DFT results

1. Mg$_2$PdSb in Fm-3m, #225: r2SCAN integrated solar absorptance A$_{sol}$ of an optically flat surface 31 %, quasi-static Q$_{LSPR}$ (−ε$_1$/ε$_2$) at 250 nm 0.32, reflectance at 250 nm 39 %, daylight transmittance at a film thickness of 10 nm 22 %, reflectance contrast between polarisations at 250 nm 0 points
2. MgTiB$_4$ in Immm, #71: r2SCAN magnetic moment 0.00 Bohr magnetons per atom
3. Li2(BF4)F in I41/amd: r2SCAN formation enthalpy -3.15 eV/atom
4. LiCaSb in P63mc: r2SCAN calculated density 3.78 g/cm³, energy relative to competing phases 28 meV/atom, cohesive energy 3.15 eV/atom